With DFT-r2SCAN, we obtain for Au₄Sc in No. 87 (uniaxial strain ε = +0.8% along [110]) (remark: without LO-TO splitting) a maximum zone-center phonon frequency (no LO-TO splitting) of 214 cm^-1.